Computed values

| Formula | Symmetry | System | Theory | Result |
|---|---|---|---|---|
| Li6SrCa2O6 | R-3 | - | r²SCAN | effective hole mass mh* along the direction of largest mass 2.96 m₀; energy separation to the next band at the valence band maximum 0.00 eV; minimum energy separation to the next conduction band for states near the CBM 0.76 eV; minimum energy spacing between the highest and second-highest valence bands near the band edge 0.00 eV |
| NaLiTe | P4/nmm | carriers: electrons | a model fitted to full electron-phonon transport (PBEsol, on bands fitted to HSE06's, with spin-orbit coupling) | highest direction-averaged electron power factor (PF), modelled by a fit to full matrix elements 5.5 μW/(cm K²) |
| IrSeBr | F-43m | - | HSE | calculated band gap Eg 1.95 eV |
| RbMoAsO6 | Ima2 | - | r²SCAN | cell volume per atom 13.5 Å³/atom |